C interstitial at the asymmetric Σ75 (3 4̄ 0)/(2 1̄1 10) grain boundary in fcc Rh (misorientation 52.2°), position 45 in the MLIP stability order of 141 sites (most stable = 1), coverage of 0.92 solute atoms per nm²; GGA-PBEsol (remark: not checked against measurements); segregation energy from its most stable site in bulk Rh (negative if bound): -0.21 eV